- dissociation of adsorbed cyclo[C(C(C)(CH3))CCC(CH2)CHCH] into cyclo[C(C(C)(CH3))CCC(CH)CHCH]* and H* on Ru(0001): harmonic transition-state theory on r2SCAN+rVV10//rev-vdW-DF2 (remark: the same calculation in rev-vdW-DF2 missed its lab check on barriers) log10 of the forward rate constant in s⁻¹ (200 °C) 5.2, log10 of the forward rate constant in s⁻¹ (300 °C) 6.6, log10 of the forward rate constant in s⁻¹ (400 °C) 7.6, log10 of the backward rate constant in s⁻¹ (300 °C, per site at unit coverages) 8.7